## bare (-111) surface of monoclinic HfO2, C atom (bonded to 3 H and Pt, and to Hf of the surface) of intact adsorbed Pt(MeCp)Me3, adsorbed at a surface density of 0.76 × 10¹⁴ per cm²
r2SCAN ΔSCF on r2SCAN+rVV10 geometries results
remark: its lab check passed, but had no case like this
binding energy E_b of the carbon 1s level with respect to the vacuum level of the surface without adsorbates (calibrated to one measured line): 289.45 eV

## non-crystalline SiO2 carrying 4.1 fluorine atoms per nm² of surface, C atom (bonded to H, C and N; one of 2 alike) of intact adsorbed 1,3-dimethylimidazol-2-ylidene, adsorbed at a surface density of 0.69 × 10¹⁴ per cm²
HSE06 ΔSCF on r2SCAN+rVV10 geometries results
remark: its lab check passed, but had no case like this; one small patch, and a learned potential made the glass; the surface is metastable, as it has a lower form
binding energy E_b of the carbon 1s level with respect to the vacuum level of the surface without adsorbates (calibrated to one measured line): 292.09 eV